DFT results

formula; space group; case; functional; mean lateral strain ε_lat [%]
AlIn5P6; P-4m2, tetragonal; -2.4% uniaxial strain along [001]; PBE; 0.832
BNi4Y; P6/mmm, hexagonal; +3% uniaxial strain along [11-20]; PBEsol; -0.763
AlGa5N6; R3, rhombohedral; -1.6% uniaxial strain along [0001]; PBE; 0.310
Se3TaTeW; P3m1, trigonal; -0.8% uniaxial strain along [11-20]; PBE+D3(BJ); 0.181
Hf3Sc; P6_3/mmc, hexagonal; -1.6% uniaxial strain along [0001]; PBE; 0.398
Pt2Se6Ti; P-3m1, trigonal; +2.4% uniaxial strain along [1-100]; PBE+D3(BJ); -0.802
MgN2Sn; R3m, rhombohedral; +1% uniaxial strain along [0001]; PBE; -0.172
MoSe4W; P-3m1, trigonal; -1% uniaxial strain along [11-20]; PBE+D3(BJ); 0.177